In experiments on unstrained BeO (wurtzite, P63mc), the band gap is 10.63 eV (77 K, direct). HSE06 gives wurtzite BeO [P63mc, No. 186] (+1% uniaxial strain along [1-100]) a theoretical bandgap of 9.50 eV. r2SCAN-L gives ZrRuGa [Imma, No. 74] a theoretical bandgap of 0.00 eV.